DFT-HSE06 predicts that the N-Sn pair (N_i–Sn_Hf) in monoclinic HfO2 [No. 14] (lowest-energy structure taken separately for each charge) (remark: not checked against measurements) has a relaxation volume ΔV_rel of the -3 charge state, Fermi energy at the valence band edge of 6.1 Å^3, a relaxation volume in charge state -3 with the Fermi level at the conduction band minimum of 5.9 Å^3, a change in formation energy per unit tensile biaxial strain in the (001) plane for charge state -3 with the Fermi level at the valence band maximum of -40 meV/% and a slope of defect formation energy vs. tensile strain, uniaxial stress along [100], charge -3, Fermi level at the valence band edge of -81 meV/%. DFT-r2SCAN gives the F-C pair (F_i–C_i) in 4H-SiC [No. 186] (lowest-energy structure taken separately for each charge) (remark: not checked against measurements) a relaxation volume ΔV_rel of the -2 charge state, Fermi energy at the valence band edge of 18.3 Å^3, a relaxation volume in charge state -2 with the Fermi level at the conduction band minimum of 17.6 Å^3, a change in formation energy per unit tensile biaxial strain in the (001) plane for charge state -2 with the Fermi level at the valence band maximum of -497 meV/%, a minimum ∂E_form/∂ε over orientations, uniaxial tension along [100] with lateral relaxation, charge state -2, Fermi level at Ev of -270 meV/% and a maximum strain derivative of the defect formation energy over orientations, uniaxial tension along [100], charge state -2, Fermi level at the VBM of -163 meV/%.